First-principles data

## RuIn3 (P42/mnm), -1% biaxial strain in the (110) plane
DFT (r2SCAN) results
softest optical mode frequency at q = 0 (negative if unstable): 49.47 cm⁻¹